Ti3Ta3C4Si2 (P3m1), neutral Ta vacancy (site 1 of 3), 48-atom cell by GGA-PBE -> average outward movement of the atoms coordinating the defect site -0.001 Å, largest displacement of a host atom 0.154 Å
CrNb3S6 (P6322), neutral Cr vacancy, 40-atom cell by GGA-PBEsol -> average outward movement of the atoms coordinating the defect site 0.027 Å, largest displacement of a host atom 0.061 Å
LiCuIn2Se4 (#82), neutral Se monovacancy (V_Se), 32 atoms per supercell by GGA-PBE -> average outward movement of the atoms coordinating the defect site 0.055 Å, largest displacement of a host atom 0.689 Å
Pb6S5Se (#10), neutral S monovacancy (V_S) (site 3 of 3), 24 atoms per supercell by r²SCAN -> average outward movement of the atoms coordinating the defect site -0.066 Å, largest displacement of a host atom 0.081 Å
Li2Zn (Cm), neutral Li vacancy (site 2 of 2), 27-atom cell by GGA-PBE -> average outward movement of the atoms coordinating the defect site -0.030 Å, largest displacement of a host atom 0.082 Å
rutile SnO2 (#136), neutral O monovacancy (V_O), 24 atoms per supercell by GGA-PBEsol -> average outward movement of the atoms coordinating the defect site -0.061 Å, largest displacement of a host atom 0.077 Å
CdInAlO4 (#160), neutral O monovacancy (V_O) (site 3 of 4), 28 atoms per supercell by GGA-PBE -> average outward movement of the atoms coordinating the defect site 0.194 Å, largest displacement of a host atom 0.276 Å
Ru3Rh (#187), neutral antisite Rh on the Ru sublattice (Rh_Ru) (next to 12 Ru), 36 atoms per supercell by r²SCAN -> average outward movement of the atoms coordinating the defect site 0.010 Å, largest displacement of a host atom 0.012 Å
Si2CGe (#156), neutral antisite Ge on the C sublattice (Ge_C), 36 atoms per supercell by GGA-PBE -> average outward movement of the atoms coordinating the defect site 0.337 Å, largest displacement of a host atom 0.348 Å
Ge5Si (#146), neutral Ge monovacancy (V_Ge) (site 5 of 6), 24 atoms per supercell by GGA-PBE -> average outward movement of the atoms coordinating the defect site -0.328 Å, largest displacement of a host atom 0.583 Å
full-Heusler NbFe2Al (#225), neutral antisite Nb on the Al sublattice (Nb_Al), 32 atoms per supercell by GGA-PBE -> average outward movement of the atoms coordinating the defect site -0.020 Å, largest displacement of a host atom 0.057 Å
HfTi2N3 (#71), neutral antisite Hf on the Ti sublattice (Hf_Ti), 30 atoms per supercell by GGA-PBE -> average outward movement of the atoms coordinating the defect site 0.027 Å, largest displacement of a host atom 0.052 Å
Pt2ZnAg (#123), neutral antisite Zn on the Pt sublattice (Zn_Pt), 32 atoms per supercell by GGA-PBEsol -> average outward movement of the atoms coordinating the defect site -0.012 Å, largest displacement of a host atom 0.093 Å
calcite-type FeCO3, neutral C monovacancy (V_C), 30 atoms per supercell by GGA-PBEsol -> average outward movement of the atoms coordinating the defect site 0.307 Å, largest displacement of a host atom 0.316 Å
W3Ag (P2/m), neutral Ag vacancy, 24-atom cell by GGA-PBE -> average outward movement of the atoms coordinating the defect site -0.052 Å, largest displacement of a host atom 0.214 Å
TaWN2 (#25), neutral antisite W on the Ta sublattice (W_Ta), 32 atoms per supercell by r²SCAN -> average outward movement of the atoms coordinating the defect site 0.000 Å, largest displacement of a host atom 0.021 Å
B2 TiZn, neutral antisite Zn on the Ti sublattice (Zn_Ti), 32 atoms per supercell by r²SCAN -> average outward movement of the atoms coordinating the defect site -0.041 Å, largest displacement of a host atom 0.041 Å
ZnSnN2 (#160), neutral Zn monovacancy (V_Zn), 28 atoms per supercell by r²SCAN -> average outward movement of the atoms coordinating the defect site 0.183 Å, largest displacement of a host atom 0.225 Å
α-LiSiNO, neutral antisite Li on the Si sublattice (Li_Si), 32 atoms per supercell by GGA-PBE -> average outward movement of the atoms coordinating the defect site 0.186 Å, largest displacement of a host atom 0.329 Å
Hf2ZrNbN4 (#65), neutral N monovacancy (V_N) (next to 4 Hf, 1 Nb and 1 Zr), 32 atoms per supercell by r²SCAN -> average outward movement of the atoms coordinating the defect site -0.019 Å, largest displacement of a host atom 0.145 Å
MoSSe (#156), neutral Se monovacancy (V_Se) (site 3 of 4), 36 atoms per supercell by PBE+D3(BJ) -> average outward movement of the atoms coordinating the defect site -0.033 Å, largest displacement of a host atom 0.035 Å
SrRuO3 (#63), neutral Ru monovacancy (V_Ru), 30 atoms per supercell by LDA -> average outward movement of the atoms coordinating the defect site 0.244 Å, largest displacement of a host atom 0.356 Å
SrTiGeO5 (P21/c), neutral O vacancy (site 3 of 5), 32-atom cell by GGA-PBEsol -> average outward movement of the atoms coordinating the defect site -0.006 Å, largest displacement of a host atom 0.274 Å
Ge3SSeTe (#156), neutral antisite Ge on the S sublattice (Ge_S), 24 atoms per supercell by GGA-PBEsol -> average outward movement of the atoms coordinating the defect site -0.041 Å, largest displacement of a host atom 0.084 Å
Te-I, neutral vacancy (V_Te), 27 atoms per supercell by GGA-PBEsol -> average outward movement of the atoms coordinating the defect site -0.136 Å, largest displacement of a host atom 0.182 Å
WSTe (#187), neutral S monovacancy (V_S), 24 atoms per supercell by PBE+D3(BJ) -> average outward movement of the atoms coordinating the defect site -0.019 Å, largest displacement of a host atom 0.041 Å
PbSiC2 (#115), neutral Si monovacancy (V_Si), 32 atoms per supercell by GGA-PBE -> average outward movement of the atoms coordinating the defect site 0.429 Å, largest displacement of a host atom 0.430 Å
MgCdTi2O6 (#146), neutral Ti monovacancy (V_Ti) (site 2 of 2), 40 atoms per supercell by GGA-PBEsol -> average outward movement of the atoms coordinating the defect site 0.259 Å, largest displacement of a host atom 0.401 Å
AuMn (#221), neutral Mn monovacancy (V_Mn), 32 atoms per supercell by GGA-PBEsol -> average outward movement of the atoms coordinating the defect site -0.108 Å, largest displacement of a host atom 0.108 Å
Zn2SeS (P3m1), neutral S vacancy (site 2 of 2), 32-atom cell by r²SCAN -> average outward movement of the atoms coordinating the defect site -0.095 Å, largest displacement of a host atom 0.723 Å
CdHgZnTe3 (P3m1), neutral Hg-on-Te antisite (next to 3 Hg and 1 Zn), under -2.4% of biaxial strain in the (0001) plane (on the ordered crystal's own axes), 24-atom cell by GGA-PBEsol -> average outward movement of the atoms coordinating the defect site -0.076 Å, largest displacement of a host atom 1.502 Å
ordered BaGe0.5Si0.5 (#38), neutral Ba monovacancy (V_Ba) (next to 8 Ba, 4 Ge and 3 Si), 28 atoms per supercell by GGA-PBEsol -> average outward movement of the atoms coordinating the defect site -0.021 Å, largest displacement of a host atom 0.180 Å